Simulation summary

Q: What does r2SCAN+rVV10 give for TiMg3Se5 (P-3m1, trigonal)?
A: The formation energy per atom is -1.36 eV/atom.

Q: What does r2SCAN meta-GGA give for Ga2Ge7 (Pmma)?
A: The formation energy per atom is 0.04 eV/atom.

Task: estimate the DFT (PBEsol) result for ZnNi6Co (Fm-3m, cubic).
Answer: formation energy per atom -0.06 eV/atom

Q: What does HSE06 hybrid DFT give for RuGa2O6 (Pbcn, orthorhombic)?
A: The formation energy per atom is -1.28 eV/atom.